GFN1-xTB (tight binding) gives rhombohedral Ge3Si11 [R3m, No. 160] (uniaxially strained by +0.5% along [0001]) an electron effective mass m* of 0.34 m_0. DFT-LDA predicts that a sheet of ZnSn2O3 has an electron effective mass m* of 0.51 m_0. GGA-PBEsol gives trigonal GeSi3O8 [P3, No. 143] an electron effective mass m* of 0.63 m_0. GGA-PBEsol predicts that monoclinic CsCuH2O2 [C2, No. 5] has an electron effective mass m* of 0.68 m_0. GGA-PBEsol gives tetragonal ScPO4 [I-4, No. 82] (remark: doubtful) an electron effective mass m* of 5.46 m_0. r²SCAN+rVV10 gives rhombohedral Sc2InGaO6 [R3, No. 146] (biaxially strained by +0.5% in the (0001) plane) an electron effective mass m* of 0.43 m_0. mBJ predicts that trigonal La2Y2Lu2O9 [P3m1, No. 156] (remark: doubtful) has an electron effective mass m* of 7.27 m_0. GGA-PBE gives GaAl5P5Sb [Cm] (remark: doubtful) an electron effective mass m* of 0.35 m_0. r²SCAN gives TiSi2O6 [C2] (remark: doubtful) an electron effective mass m* of 6.54 m_0. SCAN predicts that InGaAl2O6 [R3] has an electron effective mass m* of 0.31 m_0. DFT-LDA predicts that monoclinic HfTiI8 [C2, No. 5] (remark: doubtful) has an electron effective mass m* of 3.64 m_0. TPSS predicts that monoclinic GaAlAs2 [Cm, No. 8] (uniaxially strained by +0.8% along [100]) has an electron effective mass m* of 0.08 m_0. In the lab, unstrained SiC (phase not stated) shows an electron mass of 0.6 m_e. GGA-PBE gives 14H-SiC (ε_biax = +1.5% in the (10-10) plane, all other strains zero) an electron effective mass m* of 0.47 m_0. r²SCAN predicts that monoclinic Ga3AsP2O12 [C2, No. 5] (biaxially strained by -0.8% in the (001) plane) has an electron effective mass m* of 0.57 m_0. rev-vdW-DF2 predicts that tetragonal Sn5MgS6 [P4mm, No. 99] (remark: doubtful: the gap is so narrow that the bands may be inverted) has an electron effective mass m* of 0.87 m_0. r²SCAN gives Na3In2CoO6 [C2/m] an electron effective mass m* of 3.68 m_0.